First-principles data

Na3Ag2Cl5 (C2/m), Li substituting for Na (site 1 of 2), 1 in 9 by PBE (remark: doubtful) → substitutional energy 0.11 eV
orthorhombic ordered Si1.5Ge0.5C (Pmm2, orthorhombic), B_{Si} center (site 2 of 4), 1 in 12 by PET-OMAD-S (machine-learned potential) → substitutional energy 0.12 eV
corundum-type indium(III) oxide (R-3c, rhombohedral), Ge_{In} center, 1 in 16 by r²SCAN+rVV10 → substitutional energy 1.28 eV
tetragonal MgHf2N3I (P4/mmm, tetragonal), Zn_{Mg} center, 1 in 4 by PBEsol (remark: doubtful: it includes the strain energy of another functional's geometry) → substitutional energy 2.01 eV
monoclinic germania (GeO2) (C2/m, monoclinic), Nb_{Ge} center (5-fold site), 1 in 12 by r2SCAN (remark: doubtful: it includes the strain energy of another functional's geometry) → substitutional energy -2.35 eV
trigonal CdBeSeTe (P3m1, trigonal), Sb_{Te} center, 1 in 9 by PBE → substitutional energy 1.71 eV
Ag5Pb2O6 (P-31m), Sb substituting for Pb, 1 in 4 by PET-OMat-S (machine-learned potential) → substitutional energy -1.85 eV
beta-nickel diarsenide, Pd_{Ni} center, 1 in 8 by PBEsol → substitutional energy 0.00 eV